{"compound": "LiCu", "space_group": "R-3m", "method": "r²SCAN", "formation energy from the elements [eV/atom]": 0.00}
{"compound": "O6PbSrWZn", "space_group": "I-4, tetragonal", "method": "GGA-PBEsol", "ρ [g/cm³]": 8.52, "energy above the lowest-energy combination of other phases [meV atom⁻¹]": 48}
{"compound": "N3Sc4", "space_group": "I4/mmm, tetragonal", "method": "r²SCAN", "net magnetization [μB per atom]": 0.00}
{"compound": "La2Mo2O12TlV", "space_group": "P-1, triclinic", "method": "r²SCAN", "largest principal value of the lattice thermal conductivity tensor at 300 K calculated with the r²SCAN functional [W m⁻¹ K⁻¹]": 0.93}
{"compound": "Ni2O4Tl", "space_group": "Fd-3m, cubic", "system": "(331)-oriented surface", "method": "r²SCAN", "E_surf [J m⁻²]": 1.17}
{"compound": "B6Mg4O12S", "space_group": "I-43m, cubic", "system": "(110)-oriented surface", "method": "r²SCAN", "remark": "may be polar", "E_surf [J m⁻²]": 1.74}
{"compound": "Nb2PdTe6", "space_group": "C2/m, monoclinic", "system": "(40-3)-oriented surface", "method": "r²SCAN+rVV10", "E_surf [J m⁻²]": 0.29}
{"compound": "MgN5Ti4", "space_group": "I4/m, tetragonal", "method": "r²SCAN", "net magnetization [μB per atom]": 0.00}